Calculated properties

According to HSE, Bi2SiO5 (Cmc21) has an optical transition energy (median) of 8.378 eV. At the HSE level, the (100) surface of orthorhombic Ru3Rh (Imm2) (5.4-Å-thick slab) shows an electron work function of 4.55 eV. At the rVV10 level, monoclinic ordered PdSe0.5S1.5 (Pc) (remark: without LO-TO splitting) shows a highest optical phonon frequency at Γ of 407 cm^-1. According to vdW-DF2, a neutral W vacancy (site 1 of 2) in Cr2TiW2N5 (P3m1) (40-atom cell, from the pure elements) (remark: doubtful: it includes the strain energy of another functional's geometry) has an energy of formation of 0.53 eV. According to rVV10, a two-dimensional (2D) nanosheet of orthorhombic BiSF (Pnma) (2L) has a hole effective mass (harmonic mean over directions) of 2.006 m₀. According to AM05, orthorhombic RhIn5 (Pmma) has a D(E) averaged from about 0.4 eV below to about 0.4 eV above E_F of 0.371 states/eV per atom. According to SevenNet-0 (machine-learned potential), the (001) surface of tetragonal K2UO4 (I4/mmm) (19.8-Å-thick slab) has a surface energy per unit area of 0.22 J/m². At the GGA-PBEsol level, a neutral Ca-on-Se antisite (next to 6 La) in CaLa3Se4 (Pm-3m) (32-atom cell, from the pure elements) shows an energy of formation of 6.96 eV. According to TASK, the (010) surface of orthorhombic Y2PtSi (Amm2) (4.0-Å-thick slab) has an electron affinity of 0.91 eV. At the r²SCAN level, Cl substituting for O (3-fold site) in Na2Te2O7 (Imma) (1 in 28) shows a unit cell dimension a of 7.347 Å, a unit cell dimension b of 10.38 Å, a cell length c of 7.560 Å, a ⟨d_NN⟩ (dopant site, 2-fold coordination) of 2.515 Å and a volume change per atom of 5.169 %. According to GGA-PBEsol, the (100) surface of orthorhombic In3N2P (Imm2) (7.4-Å-thick slab) has an IP of 5.19 eV. According to r²SCAN, the (110) surface of tetragonal AuAgIn (I4mm) (11.2-Å-thick slab) (remark: doubtful: it includes the strain energy of another functional's geometry) has a surface energy per unit area of 0.53 J/m². At the r²SCAN level, the point defect Cl(N) (q = 0) in trigonal Li6NCl3 (P-3m1) (40-atom supercell) (remark: doubtful: the moment doesn't fit the electron count, so bands are partly filled on this k-mesh) shows a net μ_spin per cell of 1.666 μ_B and a highest spin moment of any atom of 0.017 μ_B. According to r²SCAN, the (110) surface of monoclinic AgGaOS (P21/c) (9.2-Å-thick slab) has a mean NN distance of 2.077 Å, a geometric slab thickness excluding atomic radii of 8.415 Å and a minimum atomic pair distance r_min of 1.760 Å. According to BEEF-vdW, the (110) surface of tetragonal CdF2 (P42/mnm) (7.2-Å-thick slab) has an IP of 8.60 eV. When CdF2 (Fm-3m) is measured, the ionisation energy is 11.7 eV (photoemission threshold, UPS). At the r²SCAN level, the point defect Ti(P) (q = 0) in hexagonal Ti5P3 (P63/mcm) (32-atom supercell) shows a mean outward NN displacement Δr around the defect of 0.007 Å and a maximum change in position of a host atom of 0.249 Å.